- CH3 adsorbed on Si-terminated tetragonal MoSi2(112) precovered with 6.5 CH3 per nm², 1.24 nm² cell: rev-vdW-DF2 (remark: this method missed its lab check on clean surfaces; the surface itself rearranges; the layer rearranges into a higher form than its reference, and a lower one may exist; the layer has a lower arrangement that the search missed; may include a further rebuilding of the surface) adsorption energy E_ads (negative = bound) -1.41 eV, adsorption energy relative to that on the clean surface (positive = destabilized) 1.43 eV
- the reaction AlH2(CH3)* → AlH2* + CH3* on Al-terminated Ni2Al3(10-11): RPBE//rev-vdW-DF2 Ea from the adsorbed reactant 0.84 eV, saddle-point energy with respect to the gaseous reactant -1.08 eV
- HCHO* → CH2* + O* on Rh(111) precovered with 3.0 PF3/nm², 1.01 nm² cell: r2SCAN+rVV10//rev-vdW-DF2 (remark: the same calculation in rev-vdW-DF2 missed its lab check on clean surfaces' barriers; the slab's lower magnetic state isn't used) Ea from the adsorbed reactant 1.12 eV, reverse reaction barrier with respect to separately adsorbed products 1.46 eV, transition-state energy relative to that on the clean surface, both referenced to the gas phase -0.04 eV
- second activated complex formed as HF splits the molybdenum–oxygen bond of MoO2(OH)-OMoO2OH (a cluster mimicking MoO3) in aqueous solution, 4 further explicit waters, etchant at 1 mol/L, a path on which the metal first binds the new group; at this point: Mo-O breaks and H transfer: B3LYP-D4/C-PCM Mo–O distance to the leaving group 2.616 angstrom, imaginary frequency magnitude 380 1/cm
- m-HfO2, defect pair of Zr replacing Hf and Zr replacing Hf, net spin 0 μB at charge 0 and 1 μB at charge -1: HSE06 hybrid DFT trap level Et − Ev (0/1−) 5.49 eV, trap depth Ec − Et (0/1−) 0.23 eV
- monoclinic ZrO2 [P21/c], interstitial C, net spin 1 μB at charge +3 and 0 μB at charge +2, in a metastable form at charge +3: DD-r2SCAN (remark: one charge is never the lowest (negative U); the host also self-traps holes; such barriers missed their lab check, and real ones can be far lower) hole capture barrier from Marcus theory (initial charge state +2) 0.00 eV
- aqueous Si–H oxidation of SiF3-H with ClO⁻ as the oxidizing agent, 3 further explicit waters, etchant at 1 mol/L, multistep oxidation: LC-ωPBE-D3(BJ)/SMD//B3LYP-D4 (remark: this method missed its lab check; only the oxidant's O transfer was searched, and its Cl transfer may be much faster) Δ‡G at 25 °C (greatest increase from the reactants or any preceding local minimum, counting those off the path) 90.9 kJ/mol, log10 of the pseudo-first-order Eyring rate constant per bond in s⁻¹ at 25 °C and 1 mol/L etchant -3.1
- GaAs [F-43m], Ti_Ga at the Ga core of the 30° Shockley partial dislocation, Burgers vector 1/6⟨112⟩, line along ⟨110⟩, glide plane (111), core structure: glide set, with its core atoms paired along the line, one defect per 16.0 Å of line: dielectric-dependent r2SCAN hybrid on r2SCAN geometries (remark: the same calculation in r2SCAN missed its lab check in Si) Eb to the dislocation (q = 0, Eb > 0 attractive) 0.42 eV
- gaseous GaMeBr, name: bromo(methyl)gallium: binary-encounter-Bethe (BEB) theory on Hartree-Fock orbitals with an ωB97M-V threshold (remark: this method missed its lab check) maximum total electron-impact ionization cross section 10.2 Å²
- corundum (Al2O3), defect pair of Ca replacing Al and Y replacing Al, charge 0, spin 1/2, about C1 symmetry, nucleus: Al with 6 O at 1.85 to 1.98 Å, 1.87 Å from the atom with the most spin: HSE06 hybrid DFT (remark: the isotropic part lacks core polarization) principal ²⁷Al hyperfine coupling of smallest magnitude -14.4 MHz, intermediate-magnitude principal component of A(²⁷Al) -16.5 MHz, aluminum-27 A-tensor principal value with the largest magnitude -17.2 MHz
- gas-phase dissociative ionization e⁻ + Hf(CF3)(NMe2)3 → Hf(NMe2)3 + CF3⁺ + 2 e⁻: ωB97M-V//ωB97X-D3(BJ) (remark: not checked against measurements) 0 K thermochemical threshold energy 12.82 eV
- gas-phase dissociation VHEt3⁺ (rearranged) → VHEt2⁺ (rearranged) + C2H5: ωB97M-V//ωB97X-D3(BJ) (remark: not checked against measurements; unsure, as CCSD(T) disagrees; a ground state's spin is unsure) ΔE of dissociation at 0 K 2.76 eV
- AlH3(N(CH3)3) adsorbed on Al-terminated Al3Ti(110) precovered with 3.6 N(CH3)2 per nm², 1.4 nm² cell: optB88-vdW//rev-vdW-DF2 (remark: the same calculation in rev-vdW-DF2 missed its lab check on clean surfaces; an adsorbed state may be short-lived; it may split as it lands; it binds differently on the clean surface) adsorption energy relative to that on the clean surface (positive = destabilized) 0.68 eV
- Ru(0001) with one hcp-bound O atom per four top-layer Ru atoms (2×2 periodicity), surface Ru atom (bonded to O and 9 Ru, and to Pt of the adsorbate; 1.1 Å below the adsorbate-free surface's top heavy atom; one of 3 alike) beside intact adsorbed Pt(MeCp)Me3, coverage 0.99 per nm²: r2SCAN ΔSCF on r2SCAN+rVV10 geometries (remark: its lab check passed, but had no case like this; partly dissociated, with a bond stretched by over 18%) EB(Ru 3d5/2) (EF = 0, calibrated to one experimental line) 280.09 eV, Ru 3d5/2 binding energy shift relative to the substrate peak 0.10 eV, Ru 3d5/2 CLS in the initial-state approximation, relative to the substrate peak 0.15 eV, relaxation contribution to the Ru 3d5/2 chemical shift with respect to the substrate peak -0.05 eV
- a parallel bilayer of CdI2-type ZnBr2 on GaSe midway between AbbA BcA and AbbA CaB stacking, sites lettered from the bottom, anions in capitals, strained to a common lattice: r2SCAN+rVV10 (remark: not checked against measurements) total energy with respect to AbbA BcA stacking 12.57 meV per unit cell, interlayer separation measured between the facing planes of atoms 3.422 angstrom, electrostatic potential of the top vacuum region relative to the bottom one 66.8 mV
- monoclinic HfO2(001)/amorphous SiO2 stack, O atom (bonded to 2 Si at 1.62 to 1.66 Å with an angle of 118°; 5.2 Å from the defect's centre; 1.2 Å into the amorphous SiO2 from the interface) at an O vacancy (charge -1; spin moment 1 μB; 2.5 Å into the monoclinic HfO2 from the interface) in a stack: HSE06 hybrid DFT (remark: one small model of the interface) O IAO charge (ground state) -0.93 e
- wurtzite AlN [P63mc], B on Al's site next to Zr on Al's site, charge 0, spin 1/2, about C1 symmetry, nucleus: Al with 4 N at 1.87 to 1.91 Å, 3.03 Å from the atom with the most spin: r2SCAN on HSE06 geometries e²qQ/h of ²⁷Al -2.93 MHz, Voronoi atomic spin population ρ 0.013 electrons
- a-In-Zn-O (cation ratio In:Zn = 1:1), Zn atom (bonded to 4 O; 3.43 Å from the defect) at interstitial H (charge -1; as H on metal; nearest metals Zn at 1.7 Å, In at 1.9 Å, Zn at 2.9 Å, Zn at 3.3 Å and Zn at 3.4 Å): r2SCAN meta-GGA (remark: not checked against measurements; a learned potential made the glass; usually not the lowest form at this charge; includes a lasting rearrangement of the glass; without the cell's charged background, about 0.2 eV higher per unit of positive charge; with the core hole its sign may differ) initial-state zinc 1s core-electron binding energy minus its mean value in the film without defects -0.16 eV, ΔEB(Zn 1s, initial state) with respect to the same site in the defect-free cell 0.08 eV
- O2 adsorbed on 4H-SiC(000-1), with one H on each top C atom, coverage 1.02 per nm², intact: r2SCAN+rVV10 (remark: the gap nearly closes, so it's sensitive to the cell and method; at best metastable, as a reacted form is lower in r2SCAN+rVV10) energy cost of deforming the surface to its adsorbed geometry 0.00 eV, energy cost of distorting the adsorbate from its free geometry to its adsorbed geometry 0.00 eV, interaction energy between the deformed adsorbate and the deformed surface -0.10 eV, nonlocal vdW term of the adsorption energy -0.07 eV, ZPE change on adsorption 0.01 eV, harmonic wavenumber of the highest-frequency adsorbate mode 1578 1/cm
- amorphous-phase Al3O3N, reaction Al-N + NH3 → Al-NH2 + H-N of one molecule with one Al-N bond, at one 1.88 Å bond picked for a low transition state and for a low product, with the attacked Al bonded to 4 O and 1 N, and the leaving N to 4 Al at angles of 89°, 109° and 110° to the bond: r2SCAN on r2SCAN+rVV10 geometries (remark: barely checked against measurements; a learned potential made the glass; other bonds change too; probably about 0.2 eV too low, to judge by coupled cluster on molecules; the search is unsure in glasses with a metal; includes the molecule's move from another atom, where it may react more easily; the attacked bond doesn't fully break) Ea (from the molecule's lowest state next to the bond) 0.86 eV
- SiO2 (amorphous, surface OH: 4.1 nm⁻²), band of the O-H stretch of hydrogen-bonded OH bonded to Si (the lower in wavenumber of 2 such; one mode per cell) at the reacting site before the step O-H* + (O)2Hf(C5H5)(NMe2)* → (O)3Hf(C5H5)* + HNMe2 (earlier: HfCp(NMe2)3 binds at O-H and loses NMe2 as HNMe2, then the grafted group loses NMe2 as HNMe2 to another O-H), 1.5 nm² cell: DFT (PBEsol) (remark: one small patch, and a learned potential made the glass) d_avg of the bonds involved in the stretching mode 1.003 angstrom
- amorphous In-Ga-Zn oxide (In:Ga:Zn = 3:2:1), O atom (bonded to 2 In and 1 Zn; to 2 In and 2 Zn without the defect; 2.70 Å from the defect) at an O vacancy (charge 0; the missing O was bonded to 1 In, 1 Ga and 2 Zn; nearest metals Ga at 1.7 Å, Zn at 2.0 Å, In at 2.4 Å, Zn at 2.5 Å and Ga at 3.2 Å): r2SCAN meta-GGA (remark: not checked against measurements; a learned potential made the glass; with the core hole its sign may differ) initial-state oxygen 1s core-electron binding energy minus its mean value in the film without defects -0.27 eV, ΔEB(O 1s, initial state) with respect to the same site in the defect-free cell -0.14 eV
- an O vacancy near the interface of amorphous La2O3 on amorphous SiO2, 1.5 Å into the amorphous La2O3 from interface 2, total charge +1, reaction: H in the O vacancy → the vacancy + H on a nearby anion: r2SCAN + harmonic transition-state theory (remark: one path at one site in one model; may include a change elsewhere in the stack; a lower spin state wasn't relaxed; only H's modes are counted; no tunnelling; not checked against measurements) ratio of forward rate constants for H and D, kf(H)/kf(D), at 125 °C 1.2, ratio of forward rate constants for H and D, kf(H)/kf(D), at 400 °C 1.3, ratio of reverse rate constants for H and D, kr(H)/kr(D), at 125 °C 4.5, ratio of reverse rate constants for H and D, kr(H)/kr(D), at 400 °C 2.5
- an N vacancy near the interface of pseudomorphic Al0.25Ga0.75N on GaN(0001), 1.0 Å into the Al0.25Ga0.75N from interface 1, the Ga face, (0001), of GaN against Al0.25Ga0.75N: r2SCAN meta-GGA (remark: one site in one model; shallow levels aren't counted) q (E_VBM ≤ EF ≤ E_CBM, GaN) 1 e
- 2H-phase MoTe2 (P63/mmc) with 1% O-for-Te substitution (dopant concentration 2.6×10²⁰ cm⁻³), bulk layered crystal, periodic array of neutral dopants, at the undoped r2SCAN+rVV10 lattice, no spin-orbit coupling: r2SCAN on r2SCAN+rVV10 geometries (remark: not checked against measurements) height of the K conduction valley above the conduction band minimum, undoped host 0.138 eV, change on doping in the energy of the conduction valley at K relative to the band edge -0.047 eV, depth of the valence valley at K below the valence band edge in the undoped host 0.071 eV, shift on doping of the K hole-valley depth below the valence band maximum 0.045 eV
- amorphous In-Zn oxide (In:Zn = 1:2), Zn atom (bonded to 5 O; 2.45 Å from the defect) at interstitial H (charge -1; as a hydroxyl; nearest metals Zn at 2.4 Å, Zn at 2.5 Å, Zn at 2.5 Å, Zn at 2.5 Å and In at 3.1 Å): r2SCAN meta-GGA (remark: such values missed their lab check; a learned potential made the glass; it may ionize in a larger cell; metals trap two of the electrons, and in HSE06 such forms are almost never as stable as charge +1; includes a lasting rearrangement of the glass) ⁶⁷Zn NMR quadrupolar coupling parameter C_Q 17.4 MHz, asymmetry ηQ of the quadrupole coupling tensor 0.68
- RhSi [Pnma], dissolved W, rich limits set by the pure elements or spontaneous vacancies, ignoring other compounds: optB86b-vdW on r2SCAN geometries (remark: not checked against measurements) equilibrium activation energy for diffusion by the interstitial mechanism, relative to its most stable site (Rh-rich limit) 3.54 eV, equilibrium activation energy for diffusion by the interstitial mechanism, relative to its most stable site (Si-rich limit) 4.64 eV
- HF attack on a Ge(OH)3-OGe(OH)3 cluster representing GeO2 with Ge–O bond rupture in aqueous medium, 2 further explicit waters, etchant at 1 mol/L, associative path: LC-ωPBE-D3(BJ)/SMD//B3LYP-D4 (remark: this method missed its lab check; the change with temperature is unreliable) log10 of the pseudo-first-order Eyring rate constant per bond in s⁻¹ at 80 °C and 1 mol/L etchant 4.2
- amorphous In-Ga oxide (In:Ga = 2:1), O atom (bonded to 4 In; 3.77 Å from the defect) at an O vacancy (charge 0; the missing O was bonded to 3 In and 1 Ga; nearest metals In at 2.0 Å, In at 2.1 Å, In at 2.1 Å, Ga at 2.3 Å and Ga at 4.0 Å): HSE06 on r2SCAN geometries (remark: such values missed their lab check; a learned potential made the glass; it may ionize in a larger cell) electric quadrupole coupling constant C_Q of the O-17 nucleus -2.10 MHz
- the reaction H2O2* + O* → OOH* + OH* on Mo(110) precovered with 10.7 O per nm², 1.12 nm² cell: r2SCAN+rVV10//rev-vdW-DF2 (remark: not checked against measurements; an adsorbed state may be short-lived; a bond is so stretched that an adsorbate may be little more than its pieces; a pose with a barely broken bond is lower; includes a transfer of charge that depends on the cell, and is probably overstated; the layer has a lower arrangement that the search missed) ΔE_rxn (species adsorbed separately) -0.62 eV
- bare Ta(110), surface Ta atom (bonded to H and 10 Ta, and to C and Al of the adsorbate; 0.1 Å above the adsorbate-free surface's top heavy atom) beside reacted AlMe3 (split into C2H5Al (on Ta), H (on Ta) and CH3 (on Ta)), coverage 0.81 per nm²: PBEsol ΔSCF on r2SCAN+rVV10 geometries (remark: its lab check passed, but had no case like this; other products may be lower) EB(Ta 4f7/2) (EF = 0, calibrated to one experimental line) 22.21 eV, Ta 4f7/2 binding energy shift relative to the substrate peak 0.65 eV
- reaction Ru(C6H6)(chd)* → Ru(chd)* + C6H6* on Al-terminated RuAl(100) precovered with 4.3 C2H5 per nm², 1.61 nm² cell, chd: 1,3-cyclohexadiene: rev-vdW-DF2 (remark: this method missed its lab check on clean surfaces' barriers; the barrier may be too high, as the path starts above the reactants' lowest state; the saddle has no imaginary mode on a rigid slab; the clean surface's value is doubtful) transition-state energy relative to that on the clean surface, both referenced to the gas phase 0.46 eV